We ran r2SCAN+U on LaMnHfO5 in C2, monoclinic and found that its magnetic moment is 0.00 Bohr magnetons per atom. When Ba2SrIrO6 in C2/m, monoclinic is calculated with HSE06, the computed band gap Eg is 1.92 eV.